DFT results

MnCo5Pt4(001) surface (C2, #5) by r2SCAN -> E_vac − EF 5.05 eV
Ni8In4MoTe8(10-10) surface (P63/mmc, #194) by r2SCAN+rVV10 -> E_vac − EF 4.41 eV
Li2CuAl(111) surface (Pmmm, #47) by PBEsol -> E_vac − EF 3.02 eV
IrPtB(111) surface (Pnma, #62) by r2SCAN+rVV10 -> E_vac − EF 5.50 eV
CaYNiGa3(001) surface (Pmmn, #59), no spin by r2SCAN -> E_vac − EF 2.49 eV
HfFeCo(121) surface (Imma, #74) by r2SCAN -> E_vac − EF 4.12 eV
KNiIn4(112) surface (Cmcm, #63), no spin by r2SCAN -> E_vac − EF 3.28 eV
La3NiBi(100) surface (Pnma, #62) by r2SCAN -> E_vac − EF 2.62 eV
Nb16Sn5C12(0001) surface (P-6m2, #187) by r2SCAN -> E_vac − EF 5.11 eV
Ni2NbSn (Fm-3m), (331) surface, no spin by r2SCAN -> E_vac − EF 4.60 eV
Ti4SiN3(10-10) surface (P63/mmc, #194) by r2SCAN -> E_vac − EF 3.22 eV
YRh3(01-18) surface (R-3m, #166) by r2SCAN -> E_vac − EF 4.08 eV
LiB3N (P21/c), (010) surface by r2SCAN -> E_vac − EF 3.48 eV
Ni3B (Pnma), (301) surface, no spin by r2SCAN -> E_vac − EF 5.00 eV
Hf2W3Al (P63/mmc), (11-20) surface by r2SCAN -> E_vac − EF 3.83 eV
Nb2ZnN(011) surface (Cmcm, #63) by r2SCAN -> E_vac − EF 3.93 eV